Calculated properties

We ran GGA-PBEsol on cubic nickel monoaluminide (NiAl) (space group Pm-3m, cubic) (in biaxial tension in (100), equal strains in the plane, free along its normal) (remark: not checked against measurements; in r2SCAN an instability sets in before the peak) and found that its ideal biaxial strength (first peak of the true stress) is 29.7 GPa and its engineering biaxial strain at the peak stress is 24 %. When C on O's site in monoclinic HfO2 (space group P21/c) (on the O site with 3 Hf neighbours at a mean 2.08 Å, net spin 0 μB at charge +6 and 1 μB at charge +5) is calculated with HSE06 (remark: it has rearranged away from the named sites; one charge is never the lowest (negative U); an unsure charge correction; such values missed their lab check), the emission width at 0 K (electron capture at charge +6) is 0.46 eV. When an O atom (bonded to 3 In; to 4 In without the defect; 3.04 Å from the defect) at an O vacancy holding one H (charge -1; as H on metal; the missing O was bonded to 3 In and 1 Zn; nearest metals Ga at 1.6 Å, In at 1.7 Å, In at 2.4 Å, Zn at 3.0 Å and In at 3.6 Å) in amorphous oxide with a metal composition of In:Ga:Zn = 2:1:1 is calculated with LAK on r2SCAN geometries (remark: such values missed their lab check; a learned potential made the glass; metals trap two of the electrons, and in HSE06 such forms are almost never as stable as charge +1), the quadrupole coupling C_Q of ¹⁷O is -5.01 MHz. When [Cu(C7H5O2)(H2O)5]+ (solvent: water) (octahedral, doublet, ligand bound by 1 carboxyl O; ligand, in any protonation state: benzoate) is calculated with B3LYP-D4/C-PCM with 12 explicit outer waters, the mean bond length from Cu to the ligand's carboxyl O is 2.001 Å, the mean bond length from Cu to water is 2.184 Å, the number of hydrogen bonds donated to the outer waters is 9 and the number of hydrogen bonds accepted from the outer waters is 5. We ran PBE0-D3(BJ)//ωB97X-D3(BJ) on the gas-phase dissociative ionization e⁻ + Hnacnac → CH3NC(CH3)CHC(CH3)NH⁺ (rearranged) + CH3 + 2 e⁻ (parent molecule: N,N'-dimethyl-2,4-pentanediimine (enamine)) and found that its thermochemical threshold energy at 0 K is 7.70 eV. When an adlayer of CoCp on Al/Co-terminated CoAl(110) (1.6 nm² cell) is calculated with RPBE//rev-vdW-DF2 (remark: not checked against measurements; the program warned about an electronic state), the mean formation energy per adsorbate (1.3 per nm², against Co(s), CH4(g) and H2(g)) is 6.04 eV and the mean formation energy per adsorbate (4.4 per nm², against Co(s), CH4(g) and H2(g)) is 7.26 eV. We ran RPBE//r2SCAN+rVV10 on a neutral Ge atom on Si's site in clean Si(111)-(2×2) with adatoms (1.54 nm² cell) (remark: r2SCAN+rVV10 missed its lab check) and found that its segregation energy from the sixth atomic layer to an adatom's place (negative if favourable) is -0.42 eV, its segregation energy from the sixth atomic layer to the top atomic layer (a site that bears an adatom) (negative if favourable) is -0.16 eV, its segregation energy from the sixth atomic layer to the top atomic layer (a threefold site) (negative if favourable) is -0.36 eV, its segregation energy from the sixth atomic layer to the second atomic layer (negative if favourable) is -0.06 eV and its segregation energy from the sixth atomic layer to the third atomic layer (negative if favourable) is -0.04 eV. When a surface Ti atom (bonded to H and 8 Si, and to C and Al of the adsorbate; 0.1 Å above the adsorbate-free surface's top heavy atom) beside intact adsorbed AlEt3 on clean C54 TiSi2(001) surface (coverage 0.64 per nm²) is calculated with r2SCAN on r2SCAN+rVV10 geometries (remark: the thin slab distorts; the surface is metastable, as it has a lower form), the Bader charge of Ti (ground state) is 1.32 e and the Bader charge of Ti (with the core hole, counting its charge) is 0.91 e. We ran r2SCAN with HSE06 band edges on the point defect Rh_{Zn} in rhombohedral indium gallium zinc oxide (ZnInGaO4) (space group R3m, rhombohedral) (in the growth that favours it most, with chemical potentials relative to the elements of 0 eV for Rh and -1.7 eV for Zn) (remark: an unsure finite-size correction; not checked against measurements) and found that its formation energy with Fermi level at valence band top (charge +3) is -2.90 eV. We ran ωB97M-V//ωB97X-D3(BJ) on gaseous SnH3(NHMe) (name: trihydrido(methylamido)tin) (remark: the ion is at best metastable) and found that its Sn 5p share of the extra electron's orbital in the relaxed anion is 42 %, its N 2p share of the extra electron's orbital in the relaxed anion is 19 %, its H 1s share of the extra electron's orbital in the relaxed anion is 15 %, its Sn 5s share of the extra electron's orbital in the relaxed anion is 15 %, its share of the extra electron's orbital in the relaxed anion that lies outside the free atoms' occupied shells is 5 % and its root-mean-square radius of the extra electron's orbital in the relaxed anion is 2.3 Å. We ran HSE06 on the point defect S_{O} in bixbyite indium oxide (space group Ia-3, cubic) (net spin 1 μB at charge +1 and 0 μB at charge 0) (remark: one charge is never the lowest (negative U)) and found that its transition level above valence band (+1/0) is 1.01 eV and its transition level below conduction band (+1/0) is 1.60 eV. When one N atom replacing one O atom in amorphous Ga-Zn oxide (Ga:Zn atomic ratio 5:1) (at an O site originally bonded to Ga at 1.82 Å, Ga at 1.84 Å, Ga at 1.95 Å) is calculated with HSE06 (remark: a learned potential made the glass; not checked against measurements, and a related check on crystals missed; a single hole may be bound too weakly; one site in one model; may include the glass's own relaxation; includes a lasting rearrangement of the glass), the effective correlation energy U is -0.83 eV.